First-principles data

Task: estimate the DFT-r2SCAN result for CeYB8 (space group Cmmm).
Answer: crystallographic density Dx 5.07 g/cm3, energy relative to competing phases 5 meV atom⁻¹, energy of cohesion 6.42 eV atom⁻¹ and N(EF) 0.35 per eV per atom

Task: estimate the r2SCAN+U+rVV10 result for CrMn2Cl6 (space group C2/m).
Answer: crystallographic density Dx 3.21 g/cm3

Q: What does DFT-PBE give for Os3V (space group P6_3/mmc)?
A: The crystallographic density Dx is 18.36 g/cm3, the energy relative to competing phases is 21 meV atom⁻¹, the energy of cohesion is 7.75 eV atom⁻¹ and the N(EF) is 1.40 per eV per atom.

Task: estimate the DFT-PBE result for MoScF6 (space group P4/mbm).
Answer: crystallographic density Dx 3.14 g/cm3, energy relative to competing phases 7 meV atom⁻¹ and energy of cohesion 5.27 eV atom⁻¹

Q: What does r2SCAN+D4 give for Bi4IrTeI (space group C2/m)?
A: The crystallographic density Dx is 8.87 g/cm3 and the energy relative to competing phases is 68 meV atom⁻¹.

Q: What does r2SCAN+rVV10 give for HfLi2I6 (space group R-3)?
A: The crystallographic density Dx is 5.20 g/cm3 and the energy of cohesion is 3.24 eV atom⁻¹.

Q: What does r2SCAN+rVV10 give for Tl2TeCl6 (space group Fm-3m)?
A: The crystallographic density Dx is 4.97 g/cm3, the energy relative to competing phases is -45 meV atom⁻¹ and the energy of cohesion is 2.71 eV atom⁻¹.

Q: What does DFT-PBE give for BeLi2Si (space group F-43m)?
A: The crystallographic density Dx is 1.80 g/cm3, the energy relative to competing phases is 37 meV atom⁻¹ and the energy of cohesion is 3.04 eV atom⁻¹.